First-principles data

At the DFT (r2SCAN) level, a tetragonal dinickel boride(101) slab in No. 140 (8.0 Å slab) shows a surface energy per unit area of 2.49 J m-2.

At the DFT (r2SCAN) level, orthorhombic CN5Ta6 in No. 38 shows a formation energy per atom of -1.22 eV per atom.